1. tetragonal Ni₃CoFe₄ in I4/mmm, #139, -1.5% uniaxial strain parallel to [001]: DFT (PBEsol) magnetic moment 1.67 μ_B/atom
2. rhombohedral NiPd in R3̄m, #166, uniaxially strained by -1.5% along [112̄0], zero transverse strain: WC magnetic moment 0.51 μ_B/atom